First-principles data

## SnBiSbSe4 (R3m, #160), [0001] axis strained uniaxially by -2%
r²SCAN results
a-axis length: 4.121 Å
lattice constant c: 38.77 Å
crystal density: 6.687 g/cm^3
avg. NN distance rNN: 2.837 Å
minimum first-shell coordination distance d_min of Se: 2.809 Å
d_max from Se to its first coordination shell: 3.412 Å

## Be3ZnO4 (Amm2), +0.75% uniaxial strain along [010]
PBE results
a-axis length: 2.795 Å
cell length b: 6.845 Å
lattice constant c: 7.261 Å
crystal density: 3.740 g/cm^3
avg. NN distance rNN: 1.670 Å
minimum first-shell coordination distance d_min of Zn: 1.899 Å

## Ca3RhCrO6 (R-3c)
PBE+U results
a-axis length: 9.170 Å
lattice constant c: 10.99 Å

## ordered Pt2Si0.25Ge0.75 (P-6m2, #187), external pressure of 2.5 GPa
PBEsol results
a-axis length: 4.143 Å
lattice constant c: 12.13 Å
crystal density: 16.64 g/cm^3
avg. NN distance rNN: 2.515 Å
d_avg (Pt site to first-shell neighbours): 2.818 Å

## BaMn9Ge4 (I4/mcm, #140)
PBE results
a-axis length: 8.132 Å
lattice constant c: 12.07 Å

## LiAu2 (P-3m1, #164), ε_biax = +3.6% in the (0001) plane
PBEsol results
a-axis length: 2.926 Å
lattice constant c: 6.671 Å
crystal density: 13.46 g/cm^3
avg. NN distance rNN: 2.696 Å
minimum first-shell coordination distance d_min of Li: 2.696 Å
d_max from Li to its first coordination shell: 2.926 Å

## K3CrF7 (P4/mbm, #127), nonmagnetic calculation
PBE results
a-axis length: 7.976 Å
lattice constant c: 5.692 Å
crystal density: 2.772 g/cm^3
avg. NN distance rNN: 2.176 Å

## NdMn2B2 (Fddd, #70)
PBE results
a-axis length: 6.196 Å
cell length b: 9.061 Å
lattice constant c: 9.634 Å

## AlN
PBEsol results
a-axis length: 3.113 Å
lattice constant c: 4.982 Å
crystal density: 3.256 g/cm^3
avg. NN distance rNN: 1.891 Å
expt.: a = 3.112, c = 4.981 Å (wurtzite), density = 3.3 g/cm³ (ceramic, 99% purity)

## ordered Mg0.25Zn0.75S (Pmm2, #25)
PBE results
a-axis length: 3.892 Å
cell length b: 7.793 Å
lattice constant c: 5.508 Å
crystal density: 3.466 g/cm^3
avg. NN distance rNN: 2.371 Å
minimum first-shell coordination distance d_min of Zn: 2.355 Å

## Ti3Co3Cu2Al4 (C222, #21)
PBEsol results
a-axis length: 5.014 Å
cell length b: 8.096 Å
lattice constant c: 7.784 Å
crystal density: 5.838 g/cm^3
avg. NN distance rNN: 2.508 Å

## CoNi3Si8 (Pm-3m, #221)
PBE results
a-axis length: 5.408 Å
crystal density: 4.827 g/cm^3
avg. NN distance rNN: 2.329 Å